Computed values

LiNpTiS₄ (lithium neptunium titanium sulfide) [Imma] by r²SCAN -> mean Bader basin volume (Li) 4.1 Å³, mean Bader basin volume (Np) 19.8 Å³, mean Bader basin volume (Ti) 9.3 Å³, mean Bader basin volume (S) 30.4 Å³
intermetallic Y₃PtGa₃ [C2/m] by r²SCAN -> electrons per atom (filled shells, Ga 4p) 2.4, band centre from the Fermi level (filled shells, Ga 4p) -2.10 eV